First-principles data

Q: What does DFT (r2SCAN) give for Co4NbTe4 (space group I4/m)?
A: The average surface energy of the equilibrium crystal shape is 0.25 J/m^2, the dominant facet family's share of the equilibrium crystal shape (ECS) area is 87 %, the equilibrium crystal shape (ECS) flatness is 1, the elongation of the Wulff shape is 3.98, the sphericity of the Wulff shape is 0.70 and the formation energy ΔE$_{f}$ for a 5 nm crystallite is -0.100 eV/atom.